Simulation summary

1. N diffusion from a deeper to a shallower site at Co/Si-terminated CoSi(100), 10.3 N/nm² adlayer (8 per cell), initial state: weakest-bound atom at its most stable site up to 2.15 Å deep, final state: at its most stable surface site, others adsorbed throughout: BEEF-vdW on rescaled rev-vdW-DF2 geometries (remark: not checked against measurements; metastable, as a structure with a displaced host atom lies lower; a whole plane shifted sideways, so it may depend on the slab's size; the saddle leads to a state with a displaced host atom; not the effective barrier, as the route passes a lower minimum that would trap the atom) ETS − EIS without zero-point energy 0.44 eV
2. inward diffusion of O at the Co/Si-terminated CoSi2(110) surface, 1.2 O atoms/nm², from its most stable site up to 2.15 Å deep to that 2.15 to 4.3 Å deep: r²SCAN+rVV10 on rescaled rev-vdW-DF2 geometries (remark: not checked against measurements; not the effective barrier, as the route passes a lower minimum that would trap the atom) ETS − EIS without zero-point energy 0.75 eV